DFT results

- gas-phase dissociative ionization e⁻ + BCl3(PMe3) → BCl2(PMe3)⁺ + Cl + 2 e⁻: B2GP-PLYP-D3(BJ)//ωB97X-D3(BJ) (remark: not checked against measurements) thermochemical threshold energy at 0 K 9.93 eV
- rhombohedral AlF3, interstitial lithium: DD-RSH-CAM distance from the Li atom to its nearest neighbour, F (charge +1) 2.09 Å